Calculated properties

Within r²SCAN+rVV10, an unsupported 5-cation-layer (111) slab cleaved from ferroelectric o-ZrO2 (Pca21) (polar axis along c, 3 H2O adsorbed on each surface and 1 H⁺ transferred from the positive to the negative surface per 46 Å² cell) (remark: not checked against measurements) is found to have a bond length averaged over cation layer 1 counting inward from the face toward which the polarization points of 2.160 Å, a bond length averaged over cation layer 2 counting inward from the face toward which the polarization points of 2.154 Å, a bond length averaged over cation layer 3 counting inward from the face toward which the polarization points of 2.149 Å, a bond length averaged over cation layer 4 counting inward from the face toward which the polarization points of 2.147 Å and a bond length averaged over cation layer 5 counting inward from the face toward which the polarization points of 2.147 Å.